Simulation summary

compound, symmetry, functional, result
Ca₃Hg₂, P4/mbm, DFT (r2SCAN), "spin polarisation of the current, negative for the minority spin 0.0 %; lowest plasma frequency of any direction 3.80 eV; highest plasma frequency of any direction 4.41 eV; resistivity times mean free path 16.8 10⁻¹⁶ Ω m²; resistivity times mean free path, along the best axis 14.7 10⁻¹⁶ Ω m²; resistivity times mean free path, along the worst axis 18.0 10⁻¹⁶ Ω m²"
KTi4S8, I4/m, r²SCAN+rVV10, "spin polarisation of the current, negative for the minority spin 0.0 %; root-mean-square Fermi velocity 2.56 10⁵ m/s; lowest plasma frequency of any direction 0.89 eV; resistivity times mean free path 44.2 10⁻¹⁶ Ω m²; resistivity times mean free path, along the best axis 18.7 10⁻¹⁶ Ω m²; resistivity times mean free path, along the worst axis 139.6 10⁻¹⁶ Ω m²"
In₂NSr₄, I4₁/amd, r²SCAN+rVV10, "spin polarisation of the current, negative for the minority spin 0.0 %; root-mean-square Fermi velocity 3.18 10⁵ m/s; lowest plasma frequency of any direction 1.10 eV; resistivity times mean free path 40.6 10⁻¹⁶ Ω m²; resistivity times mean free path, along the best axis 29.5 10⁻¹⁶ Ω m²; resistivity times mean free path, along the worst axis 166.3 10⁻¹⁶ Ω m²"
ScMo2B4, Immm, DFT (r2SCAN), "spin polarisation of the current, negative for the minority spin 0.0 %; lowest plasma frequency of any direction 3.87 eV; highest plasma frequency of any direction 4.70 eV; mean product of resistivity and mean free path 15.3 10⁻¹⁶ Ω m²; resistivity times mean free path, along the best axis 13.5 10⁻¹⁶ Ω m²; resistivity times mean free path, along the worst axis 19.7 10⁻¹⁶ Ω m²"
PtSe₆Ta₂, C2/m, r²SCAN+D4, "spin polarisation of the current, negative for the minority spin 0.0 %; root-mean-square Fermi velocity 4.93 10⁵ m/s; lowest plasma frequency of any direction 0.27 eV; highest plasma frequency of any direction 3.41 eV; resistivity times mean free path 61.9 10⁻¹⁶ Ω m²; resistivity times mean free path, along the best axis 22.7 10⁻¹⁶ Ω m²"
ScZrCd2, Pm-3m, DFT (r2SCAN), "spin polarisation of the current, negative for the minority spin -25 %; lowest plasma frequency of any direction 2.58 eV; highest plasma frequency of any direction 2.58 eV; resistivity times mean free path 25.3 10⁻¹⁶ Ω m²; resistivity times mean free path, along the best axis 25.3 10⁻¹⁶ Ω m²; resistivity times mean free path, along the worst axis 25.3 10⁻¹⁶ Ω m²"
BrGe₂La₂, I4₁/amd, r²SCAN+rVV10, "spin polarisation of the current, negative for the minority spin 0.0 %; root-mean-square Fermi velocity 4.62 10⁵ m/s; lowest plasma frequency of any direction 0.27 eV; resistivity times mean free path 39.5 10⁻¹⁶ Ω m²; resistivity times mean free path, along the best axis 26.5 10⁻¹⁶ Ω m²; highest plasma frequency of any direction 3.00 eV"
Ti2Mo3Ge3, Fmm2, r²SCAN+rVV10, "spin polarisation of the current, negative for the minority spin 0.0 %; Fermi velocity 2.18 10⁵ m/s; lowest plasma frequency of any direction 1.91 eV; resistivity times mean free path 25.2 10⁻¹⁶ Ω m²; resistivity times mean free path, along the best axis 19.2 10⁻¹⁶ Ω m²; resistivity times mean free path, along the worst axis 30.5 10⁻¹⁶ Ω m²"